Computed values

Task: estimate the PBE+U result for CsK₂Mn₃F₉ [P6₃/mmc, no. 194].
Answer: E_f -3.00 eV/atom